Computed values

Compound  Symmetry  Method  Remark  Bulk modulus K [GPa]
Fe₂GeSi  No. 4  MACE-MPA-0 (machine-learned potential)  -  155
Li₂AgNbS₄  No. 111  PBEsol  -  16
Hf₂CN  No. 123  PBE  -  256
HfSn₂SSe₅  No. 8  SevenNet-l3i5+D3(BJ) (machine-learned potential)  -  32
Na₃LiCl₄  No. 221  PET-OMat-S (machine-learned potential)  -  23
Mg₄SSeTe₂  No. 25  PET-MAD-S 1.6+D3(BJ) (machine-learned potential)  -  45
Ba₂SrCo₃O₆  No. 5  rigid-ion Morse (force field)  -  70
Ca₃Ag₃AsP₂  No. 174  SevenNet-0 (machine-learned potential)  -  64
ScBi2FeO6  R3  r2SCAN  not the ground state  97
CrPtTe2  P-3m1  PET-OMat-S (machine-learned potential)  -  79
Ca4Te3Se  Pm-3m  LDA  -  47
Sc2InN3  Immm  PET-OMat-S (machine-learned potential)  -  179